Computed values

## Sc₃GaAl (Cmcm)
r²SCAN results
formation energy per atom: -0.45 eV atom⁻¹

## La₂Pt₃Si (Pmm2)
r²SCAN results
formation energy per atom: -1.21 eV atom⁻¹

## Y₄Mg₇Ge₆ (C2/m)
r²SCAN results
formation energy per atom: -0.62 eV atom⁻¹

## ScHf3Al8 (R3m)
r²SCAN results
formation energy per atom: -0.51 eV atom⁻¹

## Cs₃KNp₂Se₆ (C2/m)
r2SCAN+rVV10 results
formation energy per atom: -1.60 eV atom⁻¹

## PbAc2MgO6 (P21/c)
r²SCAN results
formation energy per atom: -2.77 eV atom⁻¹

## CrNi₂Ir (I4̄m2)
r²SCAN results
formation energy per atom: -0.08 eV atom⁻¹

## Nb (Fd3̄m)
r²SCAN results
formation energy per atom: 0.15 eV atom⁻¹

## CaAgGa₂Al₂ (P3̄m1)
r²SCAN results
formation energy per atom: -0.22 eV atom⁻¹

## Mn₄Pd₅Pt₄ (I4/m)
r²SCAN results
formation energy per atom: -0.47 eV atom⁻¹

## Cs₃Pb₂PaS₆ (C2/m)
r2SCAN+rVV10 results
formation energy per atom: -1.42 eV atom⁻¹

## Ca4Rh7Sb6 (Im-3m)
r²SCAN results
formation energy per atom: -0.83 eV atom⁻¹

## Na2CrTi3(PO4)6 (P1)
r2SCAN+U results
formation energy per atom: -2.71 eV atom⁻¹

## La3YBi5 (P63/mcm)
r2SCAN+rVV10 results
formation energy per atom: -1.09 eV atom⁻¹

## La₆GeS₃Cl₂ (C2/m)
r2SCAN+rVV10 results
formation energy per atom: -2.10 eV atom⁻¹

## K3SmTm2S6 (C2/m)
r2SCAN+rVV10 results
formation energy per atom: -2.19 eV atom⁻¹